Simulation summary

NbMoS2Se2 (C2/m, monoclinic) / DFT (LDA) / near-Fermi-level density of states (DOS, window half-width ≈ 0.4 eV): 0.557 states/eV per atom
Co2AgAl (P-6m2, hexagonal) / DFT-PBEsol / near-Fermi-level density of states (DOS, window half-width ≈ 0.4 eV): 1.146 states/eV per atom / spin polarization P close to the Fermi level: -41.94 %
BaRhPd2Ga4 (R-3m, rhombohedral) / EV93 / near-Fermi-level density of states (DOS, window half-width ≈ 0.4 eV): 0.432 states/eV per atom
CaRuGa2 (R-3m, rhombohedral), point defect Ag_Ru, 1 out of 8 / DFT (r2SCAN) / near-Fermi-level density of states (DOS, window half-width ≈ 0.4 eV): 0.423 states/eV per atom
ScMnFe4 (F-43m, cubic) / PBEsol+SOC / near-Fermi-level density of states (DOS, window half-width ≈ 0.4 eV): 1.156 states/eV per atom / maximum site-projected spin moment: 3.440 μ_B / largest single-atom μ_orb (magnitude): 0.038 μ_B
Ti4IrRh (P4/mmm), neutral Rh-on-Ir antisite, 24-atom cell / v2-sregTM / near-Fermi-level density of states (DOS, window half-width ≈ 0.4 eV): 0.585 states/eV per atom
HfZr3Sb2As2 (P3m1) / hybrid DFT (HSE06) / near-Fermi-level density of states (DOS, window half-width ≈ 0.4 eV): 0.250 states/eV per atom
C11b Cr2Al (I4/mmm, tetragonal), point defect Lu_Cr, 1 out of 18 / MS1 / near-Fermi-level density of states (DOS, window half-width ≈ 0.4 eV): 0.675 states/eV per atom